compound, functional, remark, reaction energy (each species adsorbed separately) [eV]
dissociation of adsorbed BCl into adsorbed B and Cl on Ru(0001), optB88-vdW//rev-vdW-DF2, not checked against measurements, -0.28